PtAgMg₂Sb₂ in P4̄m2 | PBEsol | density of states within about 0.4 eV of the Fermi level: 0.246 states/eV per atom | shear modulus (Hill average): 36.28 GPa | Young's modulus (Hill average): 94.80 GPa | highest zone-centre vibration of the computed cell: 254.0 cm⁻¹ | energy of mixing from MgPtSb and MgAgSb in the F-43m structure: -11.06 meV/atom | Poisson's ratio (Hill average): 0.306
CdGe₂ in R3̄m | r2SCAN+SOC | density of states within about 0.4 eV of the Fermi level: 0.292 states/eV per atom
D022 Ni₃V | PBEsol | density of states within about 0.4 eV of the Fermi level: 0.825 states/eV per atom
NaAg3Li2Sb2 in P3m1 | r2SCAN | density of states within about 0.4 eV of the Fermi level: 0.056 states/eV per atom | highest zone-centre vibration of the computed cell: 345.4 cm⁻¹
Hf2Sn in Fmmm | PBEsol (remark: doubtful: it relaxed to a cell whose proportions differ from the given one's by over 8%) | density of states within about 0.4 eV of the Fermi level: 0.633 states/eV per atom | highest zone-centre vibration of the computed cell: 181.3 cm⁻¹
Nb₇TaHf in Cm | SG4 | density of states within about 0.4 eV of the Fermi level: 1.383 states/eV per atom | energy of mixing from Ta2Nb7 and Hf2Nb7 in the C2/m structure: 5.517 meV/atom
WPt3S8 in P-3m1 | rVV10 | density of states within about 0.4 eV of the Fermi level: 0.194 states/eV per atom | shear modulus (Hill average): 31.73 GPa | Young's modulus (Hill average): 78.83 GPa | elastic constant C11: 171.9 GPa | elastic constant C12: 51.40 GPa | elastic constant C13: 27.50 GPa
Ag₂PdLiZr₈ in I4/mmm, [100]–[001] shear strain: +3% | OFR2 | density of states within about 0.4 eV of the Fermi level: 0.746 states/eV per atom
ZrHfY₄N₆ in C2/m | HSE06 | density of states within about 0.4 eV of the Fermi level: 0.161 states/eV per atom
Mo3SnS7Te in P3m1 | HISS | density of states within about 0.4 eV of the Fermi level: 0.053 states/eV per atom
Ga3PNSb in Cm | PBEsol | density of states within about 0.4 eV of the Fermi level: 0.184 states/eV per atom | shear modulus (Hill average): 32.64 GPa | Young's modulus (Hill average): 85.42 GPa | highest zone-centre vibration of the computed cell: 547.5 cm⁻¹ | Poisson's ratio (Hill average): 0.308 | longitudinal speed of sound in a polycrystal: 4.677 km/s
GdCo3B2 in P6/mmm | HSE06 | density of states within about 0.4 eV of the Fermi level: 0.169 states/eV per atom | spin polarisation near the Fermi level: 10.13 % | largest spin moment on one atom: 7.024 μB
TiHfTe₄ in I4̄m2 | TPSS | density of states within about 0.4 eV of the Fermi level: 0.601 states/eV per atom
BiPd₄In₄Sb₃ in P4̄3m | PBEsol | density of states within about 0.4 eV of the Fermi level: 0.412 states/eV per atom
NaBa₂O₃ in Immm | rev-vdW-DF2 | density of states within about 0.4 eV of the Fermi level: 1.400 states/eV per atom
MoN in I4/mmm, on the lattice of CrN | r2SCAN | density of states within about 0.4 eV of the Fermi level: 0.666 states/eV per atom | highest zone-centre vibration of the computed cell: 551.3 cm⁻¹
MoNb₃ in P4/mmm | WC | density of states within about 0.4 eV of the Fermi level: 1.140 states/eV per atom
Mg3Y6Cu2Ni in Cmmm, +1% biaxial strain in the (010) plane | r2SCAN | density of states within about 0.4 eV of the Fermi level: 0.702 states/eV per atom | energy relative to the unstrained cell: 1.094 meV/atom | mean in-plane stress, positive in tension: 0.773 GPa
Sc₂SeO in R3̄m | LDA | density of states within about 0.4 eV of the Fermi level: 0.350 states/eV per atom
La₆SbAs₂Te₃ in C2/m | HSE06 | density of states within about 0.4 eV of the Fermi level: 0.352 states/eV per atom | highest zone-centre vibration of the computed cell: 165.8 cm⁻¹
CsCl-type AuLi, SL with (m, n) = (1, 1) | PBEsol | density of states within about 0.4 eV of the Fermi level: 0.244 states/eV per atom
Zn₂Ag₂Sr₃P₄ in P3̄m1 | optB88-vdW | density of states within about 0.4 eV of the Fermi level: 0.106 states/eV per atom
MgSr₃O in Pm3̄m | LAK | density of states within about 0.4 eV of the Fermi level: 0.607 states/eV per atom
rock-salt TiN in Fm-3m | PBEsol | density of states within about 0.4 eV of the Fermi level: 0.409 states/eV per atom | shear modulus (Hill average): 204.8 GPa | Young's modulus (Hill average): 500.6 GPa | elastic constant C11: 660.7 GPa | elastic constant C12: 119.7 GPa | elastic constant C44: 169.8 GPa [experiment: shear modulus 192 GPa (cubic), Young's modulus 350 GPa, C11 631 GPa (cubic), C12 165 GPa (cubic), C44 163 GPa (cubic)]
FrLiCuPo2 in I-4m2 | HISS | density of states within about 0.4 eV of the Fermi level: 0.338 states/eV per atom
L12 Pt₃Sn | TPSS | density of states within about 0.4 eV of the Fermi level: 0.340 states/eV per atom
Co₃Ru₂ in C2/m | LDA (VWN) | density of states within about 0.4 eV of the Fermi level: 1.325 states/eV per atom | spin polarisation near the Fermi level: -26.55 % | largest spin moment on one atom: 1.653 μB
MgBa in Pmma | PBEsol | density of states within about 0.4 eV of the Fermi level: 0.990 states/eV per atom
AgCaF₄ in I4/mcm | r2SCAN | density of states within about 0.4 eV of the Fermi level: 0.442 states/eV per atom
Ti3Ru2PtFe3Al3 in Imm2 | vdW-DF-cx | density of states within about 0.4 eV of the Fermi level: 0.752 states/eV per atom
AlB2-type ScB₂ | r2SCAN+D3(BJ)-ATM | density of states within about 0.4 eV of the Fermi level: 0.272 states/eV per atom | Drude plasma energy (mean over directions): 5.617 eV | Drude plasma energy (in the basal plane): 5.746 eV | Drude plasma energy (along c): 5.351 eV | resistivity times mean free path, ρλ (mean over directions): 10.46 10⁻¹⁶ Ω m² | resistivity times mean free path, ρλ (in the basal plane): 9.854 10⁻¹⁶ Ω m²
Pt₃NiAs₈ in R3̄ | r2SCAN | density of states within about 0.4 eV of the Fermi level: 0.121 states/eV per atom | energy of mixing from PtAs2 and NiAs2 in the Pa-3 structure: 10.76 meV/atom